Calculated properties

* low-cristobalite SiO2(101) carrying 4.9 single silanol (≡Si–OH) sites per nm², etch step (*O)3Si(CH3) + HCl(g) → (*O)3SiCl + CH4(g) (HCl replacing CH3), 1.63 nm² slab model: transition-state theory on HSE06-D3(BJ)//r2SCAN+rVV10 with a ωB97M-V cluster correction (remark: r2SCAN+rVV10 missed its lab check on barriers) log10 of the rate constant of crossing the barrier in s⁻¹ (from the adsorbed state, 25 °C) -25.1, log10 of the rate constant of crossing the barrier in s⁻¹ (from the adsorbed state, 250 °C) -9.0, log10 of the rate constant of crossing the barrier in s⁻¹ (from the adsorbed state, 600 °C) -0.4